Computed values

PW6B95-D3(BJ)//ωB97X-D3(BJ) predicts that the reactant complex of the gas-phase reaction Ru(EtCp)2 + Si(OH)(NH2)3 → Ru(OSi(NH2)3)(EtCp) + EtCpH (singlet; second reactant: a molecular model of a silanol on nitride; surface modeled: silicon nitride; EtCpH: 1-ethylcyclopentadiene) (remark: not checked against measurements) has an enthalpy change from the free reactants at 298 K of -33.0 kJ/mol. DD-r2SCAN predicts that the point defect Pd(Ga) in wurtzite gallium nitride (total spin moment of 3 μB in the 0 charge state and 2 μB in the -1 charge state) (remark: such barriers missed their lab check, and real ones can be far lower) has a Marcus activation energy for electron capture by the defect in charge state 0 of 0.47 eV, a classical barrier to hole trapping by the defect in charge state -1, from configuration-coordinate curves of 2.03 eV and a Marcus barrier for valence-band hole capture by the -1 charge state of 1.61 eV. r2SCAN with HSE06 band edges gives interstitial Zn in monoclinic ZrO2 (P21/c) (remark: a lower state may be missing; the host's gap may be too narrow) a transition level ε(2+/0) measured from the VBM of 4.09 eV and a transition level ε(2+/0) measured down from the CBM of 1.12 eV. CCSD(T)//PBE0-D3(BJ) gives the gas-phase reaction Pt(CO)3(CNMe) → Pt(CO)2(CNMe) + CO (CNMe: methyl isocyanide) (remark: not checked against measurements) a bond strength as the dissociation enthalpy at T = 298 K of 44.5 kJ/mol. hybrid DFT (HSE06) gives vacancy-mediated N diffusion on the O sublattice in rhombohedral lanthanum aluminate (path: the lowest for long-range travel, charge +1) (remark: rough, as the host's stress is far from linear; a rival form or path lies close; an unconfirmed saddle; not checked against measurements) a ΔVm (> 0 if the migration barrier rises under compression) of 3.9 Å3, a biaxial strain sensitivity of the activation energy for migration, (001) plane, tension positive of -75 meV/%, a (∂Em/∂ε)_min over orientations, uniaxial stress along [100], tension positive of -89 meV/% and a max. dE_m/dε over orientations (uniaxial stress ∥ [100], tensile ε > 0) of 26 meV/%. r2SCAN+rVV10 gives the removal of one surface atom as SiF4(g) on rearranged form of amorphous SiO2 with F, after adsorbing 2.8 HF per nm² (1.45 nm² cell) (remark: not checked against measurements; a rebuilt layer, which a real surface needn't reach; an upper bound; one patch of a glass that a learned potential made) a lowest-energy removal cost among the sites examined, any ligands taken off the surface of 1.74 eV. r2SCAN+rVV10 predicts that MoO2Br2 adsorbed on a full inhibitor layer of acetylacetone (enol) (bound by Hacac + OH* → C5H7O2* + H2O; 3.6 per nm²), less one molecule per cell, on amorphous Al2O3 film surface with an areal OH density of 7.2/nm² (1.11 nm² surface unit cell) (remark: not checked against measurements; one patch of a glass that a learned potential made; the slab has a lower form) has an adsorption energy for molecular (undissociated) adsorption, negative if favorable of -1.10 eV. rev-vdW-DF2//r2SCAN+rVV10 predicts that SiCl4(ads) on surface-fluorinated monoclinic-phase HfO2(-111) with 18.3 F per 100 Å² (molecular adsorption, coverage 0.76 nm⁻²) (remark: not checked against measurements; the surface is metastable, as it has a lower form) has an adsorption energy, negative when adsorption is favourable of -0.35 eV. DFT (r2SCAN) gives a Ga atom (bonded to 6 O; 3.98 Å from the defect) at interstitial H (charge -1; as H on metal; nearest metals Ga at 1.6 Å, Ga at 2.8 Å, Ga at 2.9 Å, Ga at 3.0 Å and Ga at 3.2 Å) in Ga2O3 in the amorphous phase (remark: such values missed their lab check; a learned potential made the glass; usually not the lowest form at this charge) a ⁷¹Ga quadrupolar coupling constant C_Q of -22.7 MHz and a η (EFG) of 0.47. G0W0@r2SCAN + r2SCAN relaxation energies predicts that the point defect Al(i) in boron carbide (Cm) (remark: a lower state may be missing; an unsure finite-size correction; a charge may not be stable; the host's gap may be too narrow; not converged with the cell's size; not checked against measurements) has a transition level ε(3+/2+) measured from the VBM of 1.53 eV. DFT (r2SCAN) gives an In atom (with a share of the trapped electrons; neighbours O at 2.13, 2.17 and 2.18 Å; nearest metal In at 2.87 Å; 2.81 Å from the defect) at interstitial H (charge -1; as a hydroxyl; nearest metals Zn at 2.5 Å, Ga at 2.5 Å, In at 2.7 Å, In at 2.8 Å and Ga at 3.0 Å) in a-InGaZnO (In:Ga:Zn = 3:2:1) (remark: such values missed their lab check, which had only other elements; a learned potential made the glass; metals trap two of the electrons, and in HSE06 such forms are almost never as stable as charge +1; the sign means little, as η is near 1) an indium-115 quadrupolar coupling C_Q of -234 MHz and a η (EFG) of 0.90. r2SCAN+rVV10//rev-vdW-DF2 gives the reaction Ni(iPr-amd)* → Ni(CH3CH(CH3)NC(CH2)NCH(CH3)CH3)* + H* on Ni/Si-terminated NiSi(111) (iPr-amd: N,N'-diisopropylacetamidinate) (remark: the same calculation in rev-vdW-DF2 missed its lab check) an activation energy (Ea) relative to the adsorbed reactant state of 1.59 eV. HSE06 on r2SCAN geometries gives a Ga atom (bonded to 4 O; 3.70 Å from the defect) at an O vacancy holding two H (charge 0; as two H on metals; the missing O was bonded to 1 In, 1 Ga and 1 Zn; nearest metals Ga at 2.0 Å, Zn at 2.2 Å, In at 2.2 Å, Ga at 3.0 Å and Zn at 3.7 Å) in low-density a-InGaZnO4 model with ρ = 4.75 g·cm⁻³ (remark: such values missed their lab check; a learned potential made the glass) a ⁷¹Ga quadrupolar coupling constant C_Q of -12.8 MHz. DFT (r2SCAN) predicts that the point defect F(i) in tetragonal rutile tin dioxide (remark: the guest may have taken a host atom's site) has a Bader charge on F for defect charge state q = +1 of -0.79 e. PBE0-D3(BJ) predicts that gaseous WOBr3 has a tungsten-bromine bond length (central atom to ligand atom) of 2.399 Å, a tungsten-oxygen bond length (central atom to ligand atom) of 1.669 Å, a q_IAO(W) of the central atom of 1.27 e and a Bader charge of the central W atom of 2.15 e. r2SCAN+rVV10 predicts that Mg-doped wurtzite ZnO with Mg on 25% of cation sites, confined to alternate (0001) planes (no external stress, supercell composition Zn36Mg12O48) has a cell volume divided by the number of cation sites of 23.42 Å3, a ratio of lattice constants c/a of 1.595 and an average internal parameter u of 0.3826. DFT-LDA gives layered hexagonal GaN (layers constrained to be planar) with 25% of all cations replaced by Sc, exclusively in alternate basal planes (no external stress, supercell composition Ga36Sc12N48) a unit-cell edge length a of 3.398 Å and a lattice parameter c of 4.494 Å. r2SCAN+rVV10 gives hexafluorobutadiene adsorbed on Si(100)-(2×1), with one H on each dimer atom (molecular adsorption, coverage 0.85 nm⁻²) (remark: at best metastable, as a reacted form is lower in r2SCAN+rVV10) a net atoms-in-molecules (Bader) charge on the adsorbate of -0.04 e and a vacuum level shift upon adsorption of -0.18 eV. rev-vdW-DF2 gives SiCl/Cu(111) (0.9 nm² surface supercell) a Φ(θ = 5.5 nm⁻²) of 5.57 eV, a q_Bader per adsorbate (average, 5.5 nm⁻²) of 0.04 e, a Φ(θ = 6.7 nm⁻²) of 5.70 eV, a q_Bader per adsorbate (average, 6.7 nm⁻²) of 0.04 e, a Φ(θ = 10.0 nm⁻²) of 5.61 eV and a q_Bader per adsorbate (average, 10.0 nm⁻²) of 0.06 e. DFT (r2SCAN) gives a Zn atom (bonded to 4 O; 2.47 Å from the defect) at interstitial H (charge +1; as a hydroxyl; nearest metals Zn at 2.5 Å, In at 2.5 Å, In at 2.7 Å, In at 2.7 Å and In at 2.8 Å) in amorphous indium zinc oxide with an atomic In:Zn ratio of 1:2 (remark: not checked against measurements; a learned potential made the glass; without the cell's charged background, about 0.2 eV higher per unit of positive charge; with the core hole its sign may differ) an initial-state Zn 1s core-level binding energy shift relative to the Zn average in the defect-free film of -0.07 eV and a Zn 1s BE shift (initial state only, same atom, defective minus pristine) of 0.26 eV. ωB97M-V//ωB97X-D3(BJ) gives the gas-phase dissociation IrCp(CO)(NH3)⁻ (in loosely held pieces) → IrCp(NH3)⁻ (rearranged) + CO (remark: not checked against measurements) a fragmentation energy at 0 K of 2.87 eV. r2SCAN+rVV10//rev-vdW-DF2 gives the reaction AlCpCl* → Al(Cp)* + Cl* on Al-terminated θ-CuAl2(001) (remark: the same calculation in rev-vdW-DF2 missed its lab check) an activation energy (Ea) relative to the adsorbed reactant state of 0.46 eV. DFT (r2SCAN) gives migration of the B interstitial in aluminum (Fm-3m) (rate-limiting transition state for 3D diffusion, B adjacent to 6 Al) a B Bader charge of -3.12 e and a QTAIM atomic basin volume of B of 20.5 Å3. r2SCAN+rVV10//rev-vdW-DF2 predicts that the reaction COH* → OH* + C* on Al/Ni-terminated NiAl(110) (remark: the same calculation in rev-vdW-DF2 missed its lab check) has an activation energy (Ea) relative to the adsorbed reactant state of 0.30 eV. scalar-relativistic LDA gives an isolated pair of neutral H and Hg atoms (lowest electronic state found, relative to the separate atoms) (remark: not checked against measurements) a pair interaction energy at an interatomic distance of 0.7 Å of 44.90 eV, a pair interaction energy at an interatomic distance of 0.8 Å of 26.46 eV, a pair interaction energy at an interatomic distance of 0.9 Å of 15.62 eV, a pair interaction energy at an interatomic distance of 1 Å of 9.039 eV, a pair interaction energy at an interatomic distance of 1.1 Å of 4.977 eV and a pair interaction energy at an interatomic distance of 1.2 Å of 2.469 eV. HSE06 on r2SCAN+rVV10 geometries gives (Ca, Si)-codoped w-AlN with Ca on 8.33% and Si on 8.33% of cation sites (zero pressure, single Al40Ca4Si4N48 SQS realization, lowest switching path found with all atoms free to move independently, 48 f.u.) (remark: not checked against measurements) a barrier height for polarization switching of 76.4 meV per formula unit. B2GP-PLYP-D3(BJ)//ωB97X-D3(BJ) predicts that the gas-phase dissociative ionization e⁻ + SiMe(SiH3) → Si(SiH3) + CH3⁺ + 2 e⁻ (remark: not checked against measurements) has a thermochemical threshold Eth(0 K) of 12.74 eV. HISS gives N on O's site in amorphous In-Zn oxide (In:Zn = 5:1) (at an O site originally bonded to In at 2.04 Å, In at 2.07 Å, In at 2.11 Å) (remark: a learned potential made the glass; not checked against measurements, and a related check on crystals missed; one site in one model) a transition level ε(+/-) measured down from the CBM of 0.25 eV and a transition level ε(+/-) measured from the VBM of 2.50 eV. rev-vdW-DF2//r2SCAN+rVV10 predicts that the reaction SiH4(g) → SiH3* + H* (dissociative adsorption) at the two atoms of one dimer (bare Ge and bare Ge) on clean Ge(001)-(2×1) surface (surface cell area 2.56 nm²) (remark: r2SCAN+rVV10 missed its lab check on barriers) has an Ea from the adsorbed state of 0.68 eV, a saddle-point energy relative to the separated reactants of 0.40 eV, an activation energy for the back reaction of 1.56 eV and an effective energy barrier (largest climb from any state to any later state on the path) of 0.68 eV. optB88-vdW//rev-vdW-DF2 predicts that CCHCHC(C)CC* dissociation into CCHCHC(C)C* and C* on Ir(211) (remark: the same calculation in rev-vdW-DF2 missed its lab check) has an activation energy (Ea) relative to the adsorbed reactant state of 1.90 eV. ωB97M-V/SMD//B3LYP-D4 predicts that aqueous Si-Ge scission with HF2⁻ as the etching species (Si(OH)3-GeH3 cluster for SiGe) (3 additional explicit water molecules, 1 M etchant, associative mechanism) (remark: this method missed its lab check; in ωB97M-V/SMD it lies below a neighboring minimum, so is no barrier from that side) has a ΔG(TS3, H transfer) vs. separated reactants at 25 °C of 15.0 kJ/mol. ωB97M-V/C-PCM//B3LYP-D4 gives the aqueous cleavage of the Ge-H bond of GeH(GeH3)2-H (a cluster model of germanium) by OH⁻ (6 further explicit waters, etchant at 1 mol/L, direct path with no adduct) (remark: this method missed its lab check; ωB97M-V's barriers for Ge and SiGe are far above those from measured etch rates) an overall free-energy barrier ΔG‡ (25 °C, largest climb from the reactants or any earlier minimum) of 126.4 kJ/mol and a log10 of the pseudo-first-order Eyring rate constant per bond in s⁻¹ at 25 °C and 1 mol/L etchant of -9.4.